When a Cl atom (in Cl3Si; bonded to Si; accepting an H bond from O; one of 3 alike) of reacted SiCl4 (split into Cl3Si (on O) and Cl (on Si)) on dried non-crystalline SiO2 with strained, surface-exposed Si and free OH at an areal density of 1.4 nm⁻² (at a coverage of 0.69/nm²) is calculated with PBEsol ΔSCF on r2SCAN+rVV10 geometries (remark: not checked against measurements; one small patch, and a learned potential made the glass; the surface is metastable, as it has a lower form; other products may be lower), the core-level Cl 2p3/2 binding-energy shift (relative to Cl bonded to Si in gaseous SiCl4) is -0.58 eV.

We ran HSE06 ΔSCF on r2SCAN+rVV10 geometries on a Cl atom (bonded to Ge of the surface) of reacted Cl2 (split into Cl (on Ge) and Cl (on Si)) on Si0.5Ge0.5(100)-(2×1):H with one H per dimer atom (at a coverage of 0.82/nm²) (remark: not checked against measurements; one random arrangement of the alloy; other products may be lower) and found that its core-level Cl 2p3/2 binding-energy shift (relative to Cl bonded to Cl in gaseous Cl2) is -4.65 eV.

When a Cl atom (in ClH2Si; bonded to Si, and to Ta of the surface) of reacted SiH2Cl2 (split into ClH2Si (on Ta) and Cl (on Ta)) on structurally distorted (100)-oriented cubic TaN with a bare surface (at a coverage of 0.65/nm²) is calculated with RPBE ΔSCF on r2SCAN+rVV10 geometries (remark: not checked against measurements; the thin slab distorts; the surface is metastable, as it has a lower form; the slab is probably too thin, so it may be 0.4 eV off; other products may be lower), the core-level Cl 2p3/2 binding-energy shift (relative to Cl bonded to Si in gaseous SiH2Cl2, after adding the adsorbate-free surface's work function) is -3.16 eV.

We ran HSE06 ΔSCF on r2SCAN+rVV10 geometries on a Cl atom (bonded to Mo, and to Ge of the surface) of intact adsorbed MoO2Cl2 on clean Ge(100)-p(2×2) surface with asymmetric dimers (at a coverage of 0.78/nm²) (remark: not checked against measurements) and found that its core-level Cl 2p3/2 binding-energy shift (relative to Cl bonded to Mo in gaseous MoO2Cl2) is -2.76 eV.

We ran PBEsol ΔSCF on r2SCAN+rVV10 geometries on a Cl atom (bonded to 3 Ru of the surface) of reacted ClF3 (split into Cl (on Ru) and 3 × F (on Ru)) on bare Ru(0001) (coverage 0.99 per nm²) (remark: not checked against measurements; other products may be lower) and found that its core-level Cl 2p3/2 binding-energy shift (relative to Cl bonded to 3 F in gaseous ClF3, after adding the adsorbate-free surface's work function) is -8.40 eV.

When a Cl atom (bonded to 4 Cu of the surface) of reacted MoO2Cl2 (split into ClMoO2 (on Cu) and Cl (on Cu)) on bare (100)-oriented copper surface (at a coverage of 0.99/nm²) is calculated with r2SCAN ΔSCF on r2SCAN+rVV10 geometries (remark: not checked against measurements; other products may be lower), the core-level Cl 2p3/2 binding-energy shift (relative to Cl bonded to Mo in gaseous MoO2Cl2, after adding the adsorbate-free surface's work function) is -3.24 eV, the initial-state part of the Cl 2p3/2 shift (relative to Cl bonded to Mo in gaseous MoO2Cl2, after adding the adsorbate-free surface's work function) is -0.36 eV and the final-state (screening) part of the Cl 2p3/2 shift (relative to Cl bonded to Mo in gaseous MoO2Cl2, after adding the adsorbate-free surface's work function) is -2.88 eV.

When a Cl atom (bonded to Si of the surface; one of 2 alike) of reacted SOCl2 (split into OS (on Ni and Si) and 2 × Cl (on Si)) on bare, unpassivated NiSi(010) (space group No. 62, Pnma setting, b shortest) (at a coverage of 0.89/nm²) is calculated with PBEsol ΔSCF on r2SCAN+rVV10 geometries (remark: not checked against measurements; the thin slab distorts; the surface is metastable, as it has a lower form; other products may be lower), the core-level Cl 2p3/2 binding-energy shift (relative to Cl bonded to S in gaseous SOCl2, after adding the adsorbate-free surface's work function) is -3.22 eV.

We ran r2SCAN ΔSCF on r2SCAN+rVV10 geometries on a Cl atom (in ClH2Si; bonded to Si; accepting an H bond from O) of the adsorbed product of the step O-H* + SiH2Cl2 → O-SiH2Cl* + HCl on hydroxylated α-Al2O3(0001) (15.3 bridging OH/nm²) (at a coverage of 0.73/nm²) (remark: not checked against measurements; the product may have lower forms) and found that its core-level Cl 2p3/2 binding-energy shift (relative to Cl bonded to Si in gaseous SiH2Cl2) is -2.17 eV, its initial-state part of the Cl 2p3/2 shift (relative to Cl bonded to Si in gaseous SiH2Cl2) is -1.15 eV and its final-state (screening) part of the Cl 2p3/2 shift (relative to Cl bonded to Si in gaseous SiH2Cl2) is -1.02 eV.